With PBEsol ΔSCF on r2SCAN+rVV10 geometries, we obtain for a surface O atom (bonded to Si, and to Sb of the adsorbate; accepting an H bond from O; 0.7 Å below the adsorbate-free surface's top heavy atom; one of 2 alike) beside the adsorbed product of the step O-H* + O-Sb(NMe2)2* → (O)2Sb(NMe2)* + HNMe2 (earlier: Sb(NMe2)3 binds at O-H and loses NMe2 as HNMe2) on amorphous SiO₂ surface with OH at an areal density of 4.1 nm⁻² (coverage 0.69 per nm²) (remark: its lab check passed, but had no case like this; one small patch, and a learned potential made the glass; the surface is metastable, as it has a lower form; the product may have lower forms; less sure, as electrons probably drifted into a level that the hole pulls down) an O 1s core-level binding energy (CLBE, from the surface's pre-adsorption vacuum level, aligned to one measured peak) of 536.98 eV and an O 1s relative binding energy (substrate line set to zero) of -1.19 eV.
Calculations on a surface O atom (bonded to H and Ti, and to Mo of the adsorbate; donating an H bond to O; 0.1 Å above the adsorbate-free surface's top heavy atom) beside intact adsorbed MoOCl4 on hydroxylated (001) surface of anatase TiO₂ with 4.7 terminal OH groups per nm² (coverage 0.78 per nm²) with HSE06 ΔSCF on r2SCAN+rVV10 geometries (remark: its lab check passed, but had no case like this; the real surface's full reconstruction is left out) yield an O 1s core-level binding energy (CLBE, from the surface's pre-adsorption vacuum level, aligned to one measured peak) of 536.60 eV and an O 1s relative binding energy (substrate line set to zero) of 0.84 eV.
Calculations on an O atom (in C10H9Co2O4; bonded to C; O-C 1.14 Å; one of 2 alike) of reacted dicobalt hexacarbonyl tert-butylacetylene (split into C10H9Co2O4 (on Ir), 2 × CO (on Ir) and H (on Ir)) on adsorbate-free Ir(111) (coverage 0.63 per nm²) with PBEsol ΔSCF on r2SCAN+rVV10 geometries (remark: its lab check passed, but had no case like this; other products may be lower; a charge-transfer final state, so the main line may lie higher) yield a BE(O 1s) relative to the Fermi edge with single-line experimental calibration of 532.31 eV.
With r2SCAN ΔSCF, we obtain for an added O atom (bonded to 6 Ti at 2.16 to 2.21 Å; 4.2 Å into the electrode from the electrode's outer plane) at O on N's site (4.2 Å into the electrode from the electrode's outer plane) in a stack of amorphous Al₂O₃ capacitor with TiN(001) electrodes (remark: atoms' shifts narrowly missed their lab check; one small model of the interface; the stack has a lower, rebuilt form) an O 1s CEBE (zero at EF, scale calibrated to one measured line) of 531.46 eV.
With r2SCAN ΔSCF on r2SCAN+rVV10 geometries, we obtain for a surface O atom (bonded to H and Ga, and to Si of the adsorbate; donating an H bond to Cl; 0.2 Å below the adsorbate-free surface's top heavy atom) beside reacted SiMe3Cl (split into C3H9Si (on O) and Cl (on Ga)) on hydroxylated β-Ga₂O₃(010) surface with 5.8 terminal and 5.8 bridging OH groups per nm² (coverage 0.73 per nm²) (remark: its lab check passed, but had no case like this; other products may be lower) an O 1s core-level binding energy (CLBE, from the surface's pre-adsorption vacuum level, aligned to one measured peak) of 538.20 eV, an O 1s relative binding energy (substrate line set to zero) of 2.46 eV, an O 1s CLS in the initial-state approximation, relative to the substrate peak of 1.51 eV and a ΔBE_final(O 1s) vs. substrate peak of 0.95 eV.
Calculations on an O atom (in C5O5W; bonded to C, and to Ru of the surface; one of 2 alike) of the adsorbed product of the step W(CO)6 → W(CO)5* + CO* on adsorbate-free Ru(0001) (coverage 0.99 per nm²) with RPBE ΔSCF on r2SCAN+rVV10 geometries (remark: its lab check passed, but had no case like this; the product may have lower forms) yield a BE(O 1s) relative to the Fermi edge with single-line experimental calibration of 531.10 eV.
Calculations on a surface O atom (bonded to Hf, and to Ti of the adsorbate; accepting an H bond from O; level with the adsorbate-free surface's top heavy atom) beside the adsorbed product of the step O-Ti(OiPr)3* + H2O → O-Ti(OH)(OiPr)2* + iPrOH (earlier: Ti(OiPr)4 binds at O-H and loses OiPr as iPrOH) on hydroxylated (1̄11) face of monoclinic-phase HfO₂ bearing 2.3 terminal and 2.3 bridging OH groups per square nanometer (coverage 0.76 per nm²) with r2SCAN ΔSCF on r2SCAN+rVV10 geometries (remark: its lab check passed, but had no case like this; the product may have lower forms) yield an O 1s core-level binding energy (CLBE, from the surface's pre-adsorption vacuum level, aligned to one measured peak) of 535.17 eV, an O 1s relative binding energy (substrate line set to zero) of -0.04 eV, an O 1s CLS in the initial-state approximation, relative to the substrate peak of 0.07 eV and a ΔBE_final(O 1s) vs. substrate peak of -0.11 eV.
Calculations on an O atom (in Cl2MoO2; bonded to Mo) of reacted MoO2Cl2 (turned into BrCl2MoO2 (with Br from the slab, on Si)) on Si(100)-(2×1) with two Br atoms per dimer, one at each end (coverage 0.85 per nm²) with HSE06 ΔSCF on r2SCAN+rVV10 geometries (remark: its lab check passed, but had no case like this; other products may be lower; less sure, as electrons probably drifted into a level that the hole pulls down) yield an O 1s core-level binding energy (CLBE, from the surface's pre-adsorption vacuum level, aligned to one measured peak) of 536.74 eV.